otherwise bare Si(001)-2×1 with one C atom in the nearest like top site that isn't bonded to the site, reaction SiH3* → SiH2* + H* (decomposition of an adsorbed fragment; the group's H moves to a surface Si atom that is three or more bonds from its site, and its Si atom bonds to a surface Si atom that is bonded to its site) at the two atoms of one dimer (Si-SiH3 and Si-H), A = 2.36 nm² per surface cell by rev-vdW-DF2//r2SCAN+rVV10 (remark: not checked against measurements; a bare dimer is flat rather than buckled in some state; its electronic state is in doubt; other bonds change too; the product isn't quite the equation's) -> energy change of the reaction 1.00 eV
reaction 3/2 MoSi2(s) + Mo(N(CH3)2)4(g) → Si3N4(s) + 5/2 MoC(s) + H2(g) + 11/2 CH4(g) by rev-vdW-DF2 (remark: this method missed its lab check, putting depositions too far uphill) -> electronic energy change of the reaction, ΔE -10.64 eV, Gibbs free energy change at 200 °C for gaseous reactants and products each at 1 bar -14.17 eV, Gibbs free energy change at 300 °C for gaseous reactants and products each at 1 bar -14.76 eV, Gibbs free energy change at 400 °C for gaseous reactants and products each at 1 bar -15.35 eV
the reaction Al(acac)Cl2* → Al(acac)Cl* + Cl* on Al-terminated θ-CuAl2(001), acac: acetylacetonate by rev-vdW-DF2 -> d(Al–Cl) at the transition state for the bond being cleaved 4.25 Å, abs(ν_imag) at the TS, rigid slab 50 cm^-1, change in forward activation energy on including zero-point energy -0.01 eV
a-In–Ga–Zn–O with cation ratio In:Ga:Zn = 2:3:1, Ga atom (bonded to 4 O; 3.57 Å from the defect) at an O vacancy (charge +2; the missing O was bonded to 2 Ga and 1 Zn; nearest metals Zn at 1.6 Å, Ga at 2.4 Å, Ga at 2.7 Å, Zn at 3.5 Å and Ga at 3.5 Å) by r²SCAN (remark: such values missed their lab check; a learned potential made the glass; the sign means little, as η is near 1) -> ⁷¹Ga NMR quadrupolar coupling parameter C_Q -19.3 MHz, quadrupolar asymmetry parameter ηQ 0.95
gas-phase reaction CF → C + F by PBE0-D3(BJ) -> DH_298 (bond dissociation enthalpy) 557.4 kJ mol⁻¹, ΔS of reaction at T = 298 K and p = 1 bar 104 J/(mol K)
acid hydrolysis of the Si–N bond in the silicon nitride cluster model SiF3-NHSiH3 by H3O⁺ in aqueous solution, 3 additional explicit H₂O, etchant at 1 mol L⁻¹, associative reaction path by LC-ωPBE-D3(BJ)/SMD//B3LYP-D4 (remark: this method missed its lab check; the change with temperature is unreliable; probably too high, as the hydronium must stay beside the bond; ωB97M-V's Si-N barriers are far below those from measured etch rates) -> decadic logarithm of the Eyring–Polanyi rate per bond in s⁻¹ at 80 °C with etchant at 1 mol dm⁻³ 2.9, decadic logarithm of the Eyring–Polanyi rate per bond in s⁻¹ at 160 °C with etchant at 1 mol dm⁻³ 2.9
the product complex of the gas-phase abstraction WCl5 + SiH3 → WCl4 + SiH3Cl, triplet by ωB97X-D3(BJ) -> W-Cl bond length (bond that breaks during the reaction) 2.65 Å, W-Cl MBO (bond broken on reaction) 0.32, Si–Cl distance (bond formed in the reaction) 2.10 Å, silicon-chlorine bond order from Mayer analysis for the bond that the reaction forms 0.95
bare Ru(0001) surface, W atom (in Cl3W; bonded to 3 Cl, and to 4 Ru of the surface) of the adsorbed product of the step WCl4* → WCl3* + Cl* (earlier: WCl5 dissociates at its bond to Cl), adsorbed at a surface density of 0.99 × 10¹⁴ per cm² by RPBE ΔSCF on r2SCAN+rVV10 geometries (remark: its lab check passed, but had no case like this; its calibration, in a metal, may not carry over; the product may have lower forms; less sure for a transition metal in a compound) -> W 4f7/2 core-level binding energy (CLBE, Fermi-level reference, aligned to one measured peak) 31.95 eV